Task: estimate the RPBE result for the intermetallic Pd7Au4Hg(0 0 1) surface in P-1.
Answer: work function 5.08 eV

Q: What does r²SCAN give for the intermetallic HoPdSn(1 0 1) surface in Pnma?
A: The work function is 3.45 eV.